Simulation summary

| Compound | Space group | Method | Result | lab value |
|---|---|---|---|---|
| Pt4SeS3 | I-42m | r²SCAN | volumetric mass density 10.23 g/cc; formation energy ΔE_cp relative to the most competing phases 21 meV per atom; cohesive energy per atom 4.75 eV per atom | - |
| NaIrSe2 | R-3m | r2SCAN+rVV10 | volumetric mass density 7.69 g/cc; formation energy ΔE_cp relative to the most competing phases 28 meV per atom; cohesive energy per atom 4.24 eV per atom | - |
| Sc2GaAl | Fm-3m | r2SCAN+rVV10 | volumetric mass density 4.13 g/cc; formation energy ΔE_cp relative to the most competing phases 64 meV per atom; cohesive energy per atom 4.34 eV per atom; electronic density of states at the Fermi level N(E_F) 0.38 per eV per atom | - |
| BeP2 | C222_1 | r²SCAN | volumetric mass density 2.29 g/cc; cohesive energy per atom 3.85 eV per atom | BeP2 (phase not stated): density = 2.49 g/cm³ |
| InNb2O4F2 | I41/amd | r²SCAN | volumetric mass density 4.51 g/cc; formation energy ΔE_cp relative to the most competing phases 223 meV per atom; cohesive energy per atom 5.68 eV per atom; electronic density of states at the Fermi level N(E_F) 0.30 per eV per atom | - |
| RhTe2 | P-3m1 | LDA | volumetric mass density 8.67 g/cc; formation energy ΔE_cp relative to the most competing phases 36 meV per atom; electronic density of states at the Fermi level N(E_F) 0.52 per eV per atom | density = 8.26 g/cm³ (X-ray density) |
| Zn2Be3Si5N10 | I2_12_12_1 | r²SCAN | volumetric mass density 4.00 g/cc; cohesive energy per atom 5.45 eV per atom | - |
| CrPO4 | Cmmm | r2SCAN+U | volumetric mass density 4.76 g/cc; formation energy ΔE_cp relative to the most competing phases 294 meV per atom | - |
| Ca3MgGeN4 | Pnna | r²SCAN | volumetric mass density 3.51 g/cc; formation energy ΔE_cp relative to the most competing phases 17 meV per atom; cohesive energy per atom 4.39 eV per atom | - |
| Ta2CBi2S2 | R-3m | vdW-DF3-opt2 | volumetric mass density 10.06 g/cc; electronic density of states at the Fermi level N(E_F) 0.41 per eV per atom | - |
| CsSn2I5 | Cmmm | r2SCAN+rVV10 | volumetric mass density 4.69 g/cc; formation energy ΔE_cp relative to the most competing phases 43 meV per atom; cohesive energy per atom 2.67 eV per atom | - |
| HBO2 | C2 | r²SCAN | volumetric mass density 2.62 g/cc; cohesive energy per atom 5.51 eV per atom | HBO2 (I, cubic, P-43n): density = 2.486 g/cm³ |